We ran r2SCAN on r2SCAN+rVV10 geometries on a surface Ru atom (bonded to 2 H and 9 Ru; level with the adsorbate-free surface's top heavy atom; one of 3 alike) beside reacted SiMe3(NEt2) (turned into C7H20NSi (with H from the slab, with no bond to the surface)) on Ru(0001) with 1 ML of H in fcc sites (at a coverage of 0.99/nm²) (remark: other products may be lower) and found that its ground-state Bader charge of Ru is 0.09 e, its net Bader charge of the core-ionized ruthenium atom, core-hole charge included is -0.21 e and its highest minus lowest initial-state Ru 3d5/2 core-level shift (CLS) among like atoms is 0.06 eV.